{"formula": "CoFe2Pt3", "sg": "Pmm2, no. 25", "xc": "PET-OMat-S (machine-learned potential)", "enthalpy of formation [eV atom⁻¹]": -0.1}
{"formula": "C28H14S2", "sg": "P-1", "xc": "rVV10", "remark": "doubtful: the cell isn't fully relaxed", "conduction-band effective mass [m_0]": 5.97}